Computed values

Task: estimate the Boltzmann equation in r2SCAN result for tetragonal Cd1 La1 O1 Sb1 (P4/nmm).
Answer: share of the lattice thermal conductivity that is tunnelling between modes at 300 K by the Boltzmann equation in r2SCAN 5.16 %, ratio of the best direction's lattice thermal conductivity to the worst's at 300 K by the Boltzmann equation in r2SCAN 1.61, lattice thermal conductivity in its worst direction at 300 K by the Boltzmann equation in r2SCAN 1.70 W/(m K), mean width of the phonons, as a share of their frequency, at 300 K by the Boltzmann equation in r2SCAN 3.97 % and mean lattice thermal conductivity in r2SCAN at 300 K 2.39 W/(m K)

Q: What does Boltzmann equation in r2SCAN give for wolframite-type MgWO4 (P2/c)?
A: The share of the lattice thermal conductivity that is tunnelling between modes at 300 K by the Boltzmann equation in r2SCAN is 4.54 %, the ratio of the best direction's lattice thermal conductivity to the worst's at 300 K by the Boltzmann equation in r2SCAN is 1.94, the lattice thermal conductivity in r2SCAN at 300 K in the worst direction is 5.29 W/(m K), the mean width of the phonons, as a share of their frequency, at 300 K by the Boltzmann equation in r2SCAN is 1.60 % and the mean lattice thermal conductivity at 300 K by the Boltzmann equation in r2SCAN is 7.46 W/(m K).